{"formula": "4H-SiC", "sg": "P63mc", "case": "Mg on Si's site next to P on Si's site, in its lowest form at each charge", "xc": "r2SCAN", "remark": "not checked against measurements", "min eig(P_ij), elastic dipole tensor, q = -1, E_F − E_VBM = 0 (positive for expansion) [eV]": 5.3, "P_2 (principal elastic dipole components ordered P_1 ≤ P_2 ≤ P_3, positive = expansive), q = -1, E_F = E_VBM [eV]": 7.6, "largest principal value of the elastic dipole tensor in charge state -1 with the Fermi level at the VBM (positive for lattice expansion) [eV]": 7.9}
{"formula": "hexagonal gallium(III) nitride", "case": "Fe-Zn pair (Fe_Ga–Zn_Ga), in its lowest form at each charge", "xc": "DD-r²SCAN", "remark": "not checked against measurements", "min eig(P_ij), elastic dipole tensor, q = -1, E_F − E_VBM = 0 (positive for expansion) [eV]": 3.3, "P_2 (principal elastic dipole components ordered P_1 ≤ P_2 ≤ P_3, positive = expansive), q = -1, E_F = E_VBM [eV]": 3.3, "largest principal value of the elastic dipole tensor in charge state -1 with the Fermi level at the VBM (positive for lattice expansion) [eV]": 5.2}
{"formula": "alpha-aluminium oxide", "sg": "R-3c", "case": "Mg-N pair (Mg_Al–N_O), in its lowest form at each charge", "xc": "r2SCAN", "remark": "the supercell may bias an open shell's anisotropy; not checked against measurements", "minimum principal component of the elastic dipole tensor for q = 0 (positive = expansive) [eV]": 8.3, "median of the three elastic dipole tensor eigenvalues for the defect with charge 0 (positive when the crystal tends to expand) [eV]": 9.2, "maximum eigenvalue of the elastic dipole tensor P_ij for q = 0 (positive = expansive) [eV]": 16.0}
{"formula": "monoclinic hafnium dioxide", "sg": "P2₁/c", "case": "In-N pair (In_Hf–N_O), in its lowest form at each charge", "xc": "HSE06", "remark": "the supercell may bias an open shell's anisotropy; not checked against measurements", "min eig(P_ij), elastic dipole tensor, q = +3, E_F − E_VBM = 0 (positive for expansion) [eV]": 5.1, "P_2 (principal elastic dipole components ordered P_1 ≤ P_2 ≤ P_3, positive = expansive), q = +3, E_F = E_VBM [eV]": 12.9, "largest principal value of the elastic dipole tensor in charge state +3 with the Fermi level at the VBM (positive for lattice expansion) [eV]": 17.5}